Calculated properties

An In atom (bonded to 5 O; 3.92 Å from the defect) at an O vacancy (charge +2; the missing O was bonded to 4 In; nearest metals In at 2.1 Å, In at 2.4 Å, In at 2.4 Å, In at 2.7 Å and In at 3.6 Å) in amorphous In-Ga-Zn-O (In:Ga:Zn = 10:1:1) was studied in DFT-r2SCAN (remark: not checked against measurements; a learned potential made the glass; without the cell's charged background, about 0.2 eV higher per unit of positive charge; with the core hole its sign may differ), where its In 1s binding energy shift without final-state effects, relative to the In average in the defect-free film equals -0.19 eV and its ΔE_B(In 1s, initial state) with respect to the same site in the defect-free cell equals 0.14 eV.
Within DFT-r2SCAN, an In atom (neighbours O at 2.11, 2.16, 2.17, 2.17 and 2.30 Å; H at 1.82 Å; nearest metal Zn at 3.16 Å; 1.82 Å from the defect) at interstitial H (charge -1; as H on metal; nearest metals In at 1.8 Å, Zn at 1.9 Å, Zn at 2.5 Å, Zn at 3.0 Å and Zn at 3.0 Å) in amorphous In-Ga-Zn-O (In:Ga:Zn = 1:3:6) (remark: not checked against measurements; a learned potential made the glass; usually not the lowest form at this charge; without the cell's charged background, about 0.2 eV higher per unit of positive charge; with the core hole its sign may differ) is found to have an In 1s binding energy shift without final-state effects, relative to the In average in the defect-free film of -0.59 eV and a ΔE_B(In 1s, initial state) with respect to the same site in the defect-free cell of -0.54 eV.
An In atom (bonded to 5 O; 3.03 Å from the defect) at an O vacancy holding two H (charge +2; as one H on metal and a hydroxyl; the missing O was bonded to 3 In and 1 Zn; nearest metals In at 2.1 Å, In at 2.1 Å, Zn at 2.5 Å, In at 2.6 Å and Zn at 3.2 Å) in amorphous In-Ga-Zn-O (In:Ga:Zn = 2:1:3) was studied in DFT-r2SCAN (remark: not checked against measurements; a learned potential made the glass; without the cell's charged background, about 0.2 eV higher per unit of positive charge; with the core hole its sign may differ), where its In 1s binding energy shift without final-state effects, relative to the In average in the defect-free film equals 0.39 eV and its ΔE_B(In 1s, initial state) with respect to the same site in the defect-free cell equals 0.14 eV.
Within DFT-r2SCAN, an In atom (neighbours O at 2.09, 2.14, 2.14, 2.19, 2.30 and 2.49 Å; nearest metal Ga at 3.25 Å; 2.03 Å from the defect) at an O vacancy (charge +2; the missing O was bonded to 2 In and 1 Ga; nearest metals In at 2.0 Å, In at 2.1 Å, Ga at 2.4 Å, In at 2.9 Å and Ga at 3.4 Å) in amorphous In-Ga-O with In:Ga = 2:1 (remark: not checked against measurements; a learned potential made the glass; includes a lasting rearrangement of the glass; without the cell's charged background, about 0.2 eV higher per unit of positive charge; with the core hole its sign may differ) is found to have an In 1s binding energy shift without final-state effects, relative to the In average in the defect-free film of 0.11 eV and a ΔE_B(In 1s, initial state) with respect to the same site in the defect-free cell of 0.62 eV.
Within DFT-r2SCAN, an In atom (bonded to 6 O; 3.92 Å from the defect) at an O vacancy (charge 0; the missing O was bonded to 3 In; nearest metals In at 1.7 Å, In at 1.8 Å, In at 2.1 Å, In at 3.5 Å and In at 3.8 Å) in amorphous In-Zn-O with In:Zn = 5:1 (remark: not checked against measurements; a learned potential made the glass; it may ionize in a larger cell; with the core hole its sign may differ) is found to have an In 1s binding energy shift without final-state effects, relative to the In average in the defect-free film of -0.19 eV and a ΔE_B(In 1s, initial state) with respect to the same site in the defect-free cell of -0.08 eV.
Within DFT-r2SCAN, an In atom (neighbours O at 2.12, 2.15, 2.20 and 2.23 Å; H at 1.85 Å; nearest metal In at 3.30 Å; 1.85 Å from the defect) at an O vacancy holding one H (charge +1; as H on metal; the missing O was bonded to 2 In and 2 Ga; nearest metals Ga at 2.1 Å, In at 2.2 Å, Ga at 2.4 Å, In at 2.9 Å and In at 3.4 Å) in amorphous In-Ga-O with In:Ga = 1:1 (remark: not checked against measurements; a learned potential made the glass; the structure isn't a minimum in HSE06; without the cell's charged background, about 0.2 eV higher per unit of positive charge; with the core hole its sign may differ) is found to have an In 1s binding energy shift without final-state effects, relative to the In average in the defect-free film of 0.75 eV and a ΔE_B(In 1s, initial state) with respect to the same site in the defect-free cell of 0.38 eV.
An In atom (bonded to 5 O; to 6 O without the defect; 2.47 Å from the defect) at an O vacancy holding one H (charge +1; as H on metal; the missing O was bonded to 3 In and 1 Ga; nearest metals In at 2.1 Å, Ga at 2.2 Å, In at 2.2 Å, In at 2.5 Å and In at 3.4 Å) in amorphous In-Ga-O with In:Ga = 3:1 was studied in DFT-r2SCAN (remark: not checked against measurements; a learned potential made the glass; without the cell's charged background, about 0.2 eV higher per unit of positive charge; with the core hole its sign may differ), where its In 1s binding energy shift without final-state effects, relative to the In average in the defect-free film equals -0.35 eV and its ΔE_B(In 1s, initial state) with respect to the same site in the defect-free cell equals 0.44 eV.
Within DFT-r2SCAN, an In atom (bonded to 6 O; to 5 O without the defect; 2.35 Å from the defect) at an O vacancy (charge +2; the missing O was bonded to 1 In and 2 Ga; nearest metals Ga at 1.7 Å, In at 2.3 Å, Ga at 2.9 Å, Ga at 3.0 Å and In at 3.5 Å) in amorphous In-Ga-Zn-O (In:Ga:Zn = 3:2:1) (remark: not checked against measurements; a learned potential made the glass; without the cell's charged background, about 0.2 eV higher per unit of positive charge; with the core hole its sign may differ) is found to have an In 1s binding energy shift without final-state effects, relative to the In average in the defect-free film of 0.26 eV and a ΔE_B(In 1s, initial state) with respect to the same site in the defect-free cell of 0.09 eV.
An In atom (with a share of the trapped electrons; neighbours O at 2.07, 2.11, 2.26 and 2.28 Å; nearest metal In at 3.14 Å; 1.95 Å from the defect) at an O vacancy (charge 0; the missing O was bonded to 4 In; nearest metals In at 2.0 Å, In at 2.2 Å, In at 2.5 Å, In at 2.5 Å and In at 3.4 Å) in amorphous In2O3 was studied in DFT-r2SCAN (remark: not checked against measurements; a learned potential made the glass; it may ionize in a larger cell; with the core hole its sign may differ), where its In 1s binding energy shift without final-state effects, relative to the In average in the defect-free film equals 0.18 eV and its ΔE_B(In 1s, initial state) with respect to the same site in the defect-free cell equals 0.30 eV.
An In atom (with a share of the trapped electrons; neighbours O at 2.14, 2.15 and 2.20 Å; nearest metal Zn at 2.71 Å; 1.45 Å from the defect) at an O vacancy (charge 0; the missing O was bonded to 1 In and 3 Zn; nearest metals In at 1.5 Å, Zn at 1.9 Å, Zn at 2.2 Å, Zn at 2.9 Å and Zn at 3.3 Å) in amorphous In-Zn oxide (In:Zn = 1:1) was studied in DFT-r2SCAN (remark: not checked against measurements; a learned potential made the glass; with the core hole its sign may differ), where its In 1s binding energy shift without final-state effects, relative to the In average in the defect-free film equals 0.32 eV and its ΔE_B(In 1s, initial state) with respect to the same site in the defect-free cell equals 0.37 eV.
An In atom (bonded to 6 O; 2.56 Å from the defect) at an O vacancy (charge +2; the missing O was bonded to 3 In and 1 Zn; nearest metals Zn at 2.2 Å, In at 2.4 Å, In at 2.5 Å, In at 2.6 Å and In at 3.0 Å) in amorphous In-Ga-Zn-O (In:Ga:Zn = 5:1:3) was studied in DFT-r2SCAN (remark: not checked against measurements; a learned potential made the glass; without the cell's charged background, about 0.2 eV higher per unit of positive charge; with the core hole its sign may differ), where its In 1s binding energy shift without final-state effects, relative to the In average in the defect-free film equals 0.31 eV and its ΔE_B(In 1s, initial state) with respect to the same site in the defect-free cell equals 0.12 eV.
Within DFT-r2SCAN, an In atom (bonded to 4 O; to 5 O without the defect; 2.33 Å from the defect) at an O vacancy with one H 3.2 Å away (charge -1; as H on metal; the missing O was bonded to 1 In, 1 Ga and 1 Zn; the metals nearest to the vacant site are In at 1.7 Å, In at 2.0 Å, In at 2.3 Å, Zn at 2.3 Å and Zn at 3.7 Å) in amorphous In-Ga-Zn oxide (In:Ga:Zn = 5:1:6) (remark: not checked against measurements; a learned potential made the glass; the structure isn't a minimum in HSE06; metals trap two of the electrons, and in HSE06 such forms are almost never as stable as charge +1; without the cell's charged background, about 0.2 eV higher per unit of positive charge; with the core hole its sign may differ) is found to have an In 1s binding energy shift without final-state effects, relative to the In average in the defect-free film of 0.38 eV and a ΔE_B(In 1s, initial state) with respect to the same site in the defect-free cell of 0.03 eV.
An In atom (bonded to 6 O; 2.70 Å from the defect) at interstitial H (charge -1; as a hydroxyl; nearest metals Zn at 2.5 Å, Zn at 2.5 Å, In at 2.7 Å, In at 2.9 Å and Zn at 3.0 Å) in amorphous In-Zn oxide (In:Zn = 1:2) was studied in DFT-r2SCAN (remark: not checked against measurements; a learned potential made the glass; it may ionize in a larger cell; metals trap two of the electrons, and in HSE06 such forms are almost never as stable as charge +1; includes a lasting rearrangement of the glass; without the cell's charged background, about 0.2 eV higher per unit of positive charge; with the core hole its sign may differ), where its In 1s binding energy shift without final-state effects, relative to the In average in the defect-free film equals 0.00 eV and its ΔE_B(In 1s, initial state) with respect to the same site in the defect-free cell equals 0.30 eV.
Within DFT-r2SCAN, an In atom (with a share of the trapped electrons; neighbours O at 2.11, 2.16, 2.36, 2.38 and 2.50 Å; nearest metal In at 2.90 Å; 2.1 Å from the defect) at an O vacancy (charge 0; the missing O was bonded to 3 In; nearest metals In at 1.7 Å, In at 2.1 Å, In at 2.5 Å, In at 3.1 Å and In at 3.1 Å) in amorphous In-Ga-Zn-O (In:Ga:Zn = 4:1:1) (remark: not checked against measurements; a learned potential made the glass; it may ionize in a larger cell; with the core hole its sign may differ) is found to have an In 1s binding energy shift without final-state effects, relative to the In average in the defect-free film of 0.49 eV and a ΔE_B(In 1s, initial state) with respect to the same site in the defect-free cell of 0.43 eV.
Within DFT-r2SCAN, an In atom (bonded to 5 O; 3.68 Å from the defect) at an O vacancy (charge +2; the missing O was bonded to 2 In and 2 Zn; nearest metals Zn at 2.3 Å, In at 2.3 Å, In at 2.3 Å, Zn at 2.8 Å and Zn at 3.2 Å) in amorphous In-Ga-Zn-O (In:Ga:Zn = 1:1:2) (remark: not checked against measurements; a learned potential made the glass; without the cell's charged background, about 0.2 eV higher per unit of positive charge; with the core hole its sign may differ) is found to have an In 1s binding energy shift without final-state effects, relative to the In average in the defect-free film of 0.02 eV and a ΔE_B(In 1s, initial state) with respect to the same site in the defect-free cell of 0.12 eV.
Within DFT-r2SCAN, an In atom (bonded to 5 O; to 6 O without the defect; 2.74 Å from the defect) at an O vacancy with one H 2.5 Å away (charge -1; as H on metal; the missing O was bonded to 4 In; the metals nearest to the vacant site are In at 1.9 Å, In at 2.0 Å, In at 2.5 Å, In at 2.7 Å and Ga at 3.6 Å) in low-density non-crystalline InGaZnO4 (mass density 5.53 g/cm³) (remark: not checked against measurements; a learned potential made the glass; metals trap two of the electrons, and in HSE06 such forms are almost never as stable as charge +1; includes a lasting rearrangement of the glass; without the cell's charged background, about 0.2 eV higher per unit of positive charge; with the core hole its sign may differ) is found to have an In 1s binding energy shift without final-state effects, relative to the In average in the defect-free film of -0.20 eV and a ΔE_B(In 1s, initial state) with respect to the same site in the defect-free cell of -0.12 eV.